Calculated properties

Calculations on ScZrCu$_6$ intermetallic [No. 25] with DFT-r2SCAN (remark: metallic, and in good metals electrons carry most of the heat) yield a B/G of 3.33, a longitudinal sound velocity of 4.91 km s⁻¹, a sound velocity v$_T$ (shear mode) of 2.27 km s⁻¹, a Debye-averaged speed of sound of 2.56 km s⁻¹, a T$_D$ of 316 K and a minimum lattice contribution to the thermal conductivity of 0.90 W/mK.
Calculations on MnFe$_2$Pd$_9$ intermetallic [No. 123] with DFT-r2SCAN (remark: metallic, and in good metals electrons carry most of the heat) yield a B/G of 2.60, a longitudinal sound velocity of 5.03 km s⁻¹, a sound velocity v$_T$ (shear mode) of 2.54 km s⁻¹, a Debye-averaged speed of sound of 2.84 km s⁻¹, a T$_D$ of 347 K and a minimum lattice contribution to the thermal conductivity of 0.94 W/mK.
With DFT-r2SCAN, we obtain for SrCa$_2$Si$_3$O$_9$ [No. 2] a B/G of 1.75, a longitudinal sound velocity of 6.57 km s⁻¹, a sound velocity v$_T$ (shear mode) of 3.75 km s⁻¹, a Debye-averaged speed of sound of 4.16 km s⁻¹, a T$_D$ of 530 K and a minimum lattice contribution to the thermal conductivity of 1.4 W/mK.
With DFT-r2SCAN, we obtain for Ba$_2$SrTaO$_6$ (barium strontium tantalum oxide) [No. 14] a B/G of 2.58, a longitudinal sound velocity of 4.92 km s⁻¹, a sound velocity v$_T$ (shear mode) of 2.49 km s⁻¹, a Debye-averaged speed of sound of 2.79 km s⁻¹, a T$_D$ of 326 K and a minimum lattice contribution to the thermal conductivity of 0.85 W/mK.
Calculations on Sr$_5$Zn$_4$ intermetallic [No. 12] with DFT-r2SCAN (remark: metallic, and in good metals electrons carry most of the heat) yield a B/G of 2.86, a longitudinal sound velocity of 2.80 km s⁻¹, a sound velocity v$_T$ (shear mode) of 1.36 km s⁻¹, a Debye-averaged speed of sound of 1.53 km s⁻¹, a T$_D$ of 140 K and a minimum lattice contribution to the thermal conductivity of 0.29 W/mK.
With DFT-r2SCAN, we obtain for BaLa$_2$In$_2$S$_7$ (barium lanthanum indium sulfide) [No. 55] a B/G of 1.85, a longitudinal sound velocity of 4.50 km s⁻¹, a sound velocity v$_T$ (shear mode) of 2.52 km s⁻¹, a Debye-averaged speed of sound of 2.80 km s⁻¹, a T$_D$ of 286 K and a minimum lattice contribution to the thermal conductivity of 0.62 W/mK.
Calculations on indium nitrate [No. 9] with DFT-r2SCAN yield a B/G of 1.30, a longitudinal sound velocity of 3.11 km s⁻¹, a sound velocity v$_T$ (shear mode) of 1.92 km s⁻¹, a Debye-averaged speed of sound of 2.12 km s⁻¹, a T$_D$ of 255 K and a minimum lattice contribution to the thermal conductivity of 0.63 W/mK.
Calculations on Han purple (BaCuSi$_2$O$_6$) [No. 139] with DFT-r2SCAN yield a B/G of 2.71, a longitudinal sound velocity of 5.50 km s⁻¹, a sound velocity v$_T$ (shear mode) of 2.73 km s⁻¹, a Debye-averaged speed of sound of 3.07 km s⁻¹, a T$_D$ of 380 K and a minimum lattice contribution to the thermal conductivity of 1.1 W/mK.
With DFT-r2SCAN, we obtain for AgNbS$_4$ (silver niobium sulfide) [No. 1] a B/G of 2.80, a longitudinal sound velocity of 3.19 km s⁻¹, a sound velocity v$_T$ (shear mode) of 1.57 km s⁻¹, a Debye-averaged speed of sound of 1.76 km s⁻¹, a T$_D$ of 184 K and a minimum lattice contribution to the thermal conductivity of 0.43 W/mK.
Calculations on La$_3$YNi$_2$ intermetallic [No. 12] with DFT-r2SCAN (remark: metallic, and in good metals electrons carry most of the heat) yield a B/G of 2.35, a longitudinal sound velocity of 2.94 km s⁻¹, a sound velocity v$_T$ (shear mode) of 1.53 km s⁻¹, a Debye-averaged speed of sound of 1.72 km s⁻¹, a T$_D$ of 169 K and a minimum lattice contribution to the thermal conductivity of 0.36 W/mK.
Calculations on C$_6$H$_6$NBr [No. 11] with r2SCAN+rVV10 yield a B/G of 2.18, a longitudinal sound velocity of 3.08 km s⁻¹, a sound velocity v$_T$ (shear mode) of 1.64 km s⁻¹, a Debye-averaged speed of sound of 1.83 km s⁻¹, a T$_D$ of 247 K and a minimum lattice contribution to the thermal conductivity of 0.72 W/mK.
With DFT-r2SCAN, we obtain for BaMgAuAl$_2$ intermetallic [No. 44] (remark: metallic, and in good metals electrons carry most of the heat) a B/G of 1.87, a longitudinal sound velocity of 4.13 km s⁻¹, a sound velocity v$_T$ (shear mode) of 2.31 km s⁻¹, a Debye-averaged speed of sound of 2.57 km s⁻¹, a T$_D$ of 264 K and a minimum lattice contribution to the thermal conductivity of 0.58 W/mK.
With r2SCAN+U+rVV10, we obtain for C3H7MnNO6 [Pna21] a B/G of 2.49, a longitudinal sound velocity of 4.74 km s⁻¹, a sound velocity v$_T$ (shear mode) of 2.42 km s⁻¹, a Debye-averaged speed of sound of 2.71 km s⁻¹, a T$_D$ of 384 K and a minimum lattice contribution to the thermal conductivity of 1.2 W/mK.
With DFT-r2SCAN, we obtain for La3CuIn3Ge2 [P-62m] (remark: metallic, and in good metals electrons carry most of the heat) a B/G of 2.00, a longitudinal sound velocity of 3.94 km s⁻¹, a sound velocity v$_T$ (shear mode) of 2.16 km s⁻¹, a Debye-averaged speed of sound of 2.41 km s⁻¹, a T$_D$ of 245 K and a minimum lattice contribution to the thermal conductivity of 0.54 W/mK.
With DFT-r2SCAN, we obtain for ScAgInSn intermetallic [No. 47] (remark: metallic, and in good metals electrons carry most of the heat) a B/G of 2.08, a longitudinal sound velocity of 4.09 km s⁻¹, a sound velocity v$_T$ (shear mode) of 2.22 km s⁻¹, a Debye-averaged speed of sound of 2.47 km s⁻¹, a T$_D$ of 266 K and a minimum lattice contribution to the thermal conductivity of 0.62 W/mK.
Calculations on CsK$_3$ZnSb$_2$ (cesium potassium zinc antimonide) [No. 194] with r2SCAN+rVV10 yield a B/G of 2.47, a longitudinal sound velocity of 2.64 km s⁻¹, a sound velocity v$_T$ (shear mode) of 1.35 km s⁻¹, a Debye-averaged speed of sound of 1.52 km s⁻¹, a T$_D$ of 132 K and a minimum lattice contribution to the thermal conductivity of 0.25 W/mK.